First-principles data

## Cs4OAt2 (I4/mmm)
r2SCAN+rVV10 results
nearest neighbours (Cs–O): 2.79 Å
nearest neighbours (Cs–At): 4.03 Å

## Ba2AgGa (P21/m)
r2SCAN results
nearest neighbours (Ag–Ga): 2.69 Å
nearest neighbours (Ba–Ag): 3.34 Å

## BaSn4(PO4)6 (R-3)
r2SCAN results
nearest neighbours (P–O): 1.52 Å
nearest neighbours (Sn–O): 2.00 Å
nearest neighbours (Ba–O): 2.70 Å

## SrPdO3 (#62)
r2SCAN results
nearest neighbours (Pd–O): 2.03 Å
nearest neighbours (Sr–O): 2.42 Å

## Ag2Ga7 (#162)
r2SCAN results
nearest neighbours (Ga–Ga): 2.76 Å
nearest neighbours (Ag–Ga): 2.80 Å

## Cs2NaUOF5 (I4mm)
r2SCAN+U results
nearest neighbours (U–O): 1.95 Å
nearest neighbours (U–F): 2.26 Å
nearest neighbours (Na–F): 2.33 Å
nearest neighbours (Cs–F): 3.22 Å

## La2YNi (#63)
r2SCAN results
nearest neighbours (Y–Ni): 2.76 Å
nearest neighbours (La–Ni): 2.80 Å

## PrIr4B4 (P42/n)
r2SCAN results
nearest neighbours (B–B): 1.87 Å
nearest neighbours (Ir–B): 2.10 Å
nearest neighbours (Pr–B): 2.92 Å